Computed values

Formula	Space group	Method	Energy of mixing from TlInSe2 and TlGaSe2 in the I4/mcm structure [meV/atom]
ordered TlIn₀.₅Ga₀.₅Se₂	#121	r2SCAN	1.047